Computed values

crystal; space group; case; theory; remark; result
K₂HgGeSe₄; I-42m; I_Se center, 1-in-16 replacement; PET-OMat-S (machine-learned potential); -; substitution energy 0.1 eV
IrSbP; P21/c; -; DFT (r2SCAN); -; volume 19 Å³ per atom
LaRu₂P₂; I4/mmm; -; DFT (PBEsol); -; volume 17 Å³ per atom
CsICl₆; R-3m; -; hybrid DFT (HSE06); -; "calculated widest gap near the Fermi level 2.859 eV; calculated gap between filled and empty levels 2.859 eV"
SrPd4Si2; P42/mnm; (001) surface, 9.4 Å film; DFT (PBEsol); doubtful; density of states within about 0.2 eV of the Fermi level 0.626 states/eV per atom
Mo2SSe2Te; -; neutral Se vacancy (site 1 of 2) in a sheet, 36-atom cell; DFT (PBEsol); doubtful; ionization potential 4.8 eV
MgHgZn2TeSe3; Cm; -; GW (G0W0@r²SCAN); -; calculated band gap 1.9 eV
NbMnAs; P-62m; -; DFT (r2SCAN); not the ground state; "density of states within about 0.4 eV of the Fermi level 0.732 states/eV per atom; spin polarisation near the Fermi level -10.90 %; largest spin moment on one atom 3.479 μB"